amorphous InGaZnO4 quenched at 3 K/ps, O atom (neighbours Ga at 1.86 Å (which has 4 O), Zn at 1.98 Å (5 O), Ga at 2.09 Å (6 O), In at 2.39 Å (3 O); 3.49 Å from the defect) at an O vacancy (charge 0; the missing O was bonded to 1 In, 1 Ga and 2 Zn; nearest metals In at 1.5 Å, Ga at 1.8 Å, Zn at 2.2 Å, Zn at 2.7 Å and Ga at 3.5 Å) by r2SCAN with a full core hole (remark: such values missed their lab check; a learned potential made the glass; includes a lasting rearrangement of the glass) => oxygen K-edge absorption threshold shift ΔE relative to the same atom in the absence of the defect 0.20 eV, O K-edge XAS centroid shift vs. the same atom in the defect-free structure -0.16 eV